Computed values

- C<sub>10</sub>H<sub>11</sub>Br<sub>3</sub>N<sub>4</sub>NiO (space group No. 2): r2SCAN+rVV10 electron band mass 5.10 m₀
- ScCmSe<sub>3</sub> (space group No. 63): r2SCAN electron band mass 0.62 m₀
- Na2SO4 (space group Cmcm): r2SCAN electron band mass 0.53 m₀
- MgSbTl (space group No. 62): r2SCAN+rVV10 electron band mass 0.19 m₀
- CaFeV(P2O7)2 (space group P1): r2SCAN+U electron band mass 45.00 m₀
- Ba4Np3S10 (space group I4/mmm): r2SCAN+rVV10 electron band mass 4.40 m₀
- C11H10AgN3O3 (space group P2/c): r2SCAN+rVV10 electron band mass 3.20 m₀
- CuF<sub>5</sub>Fe (space group No. 2): r2SCAN+U electron band mass 8.60 m₀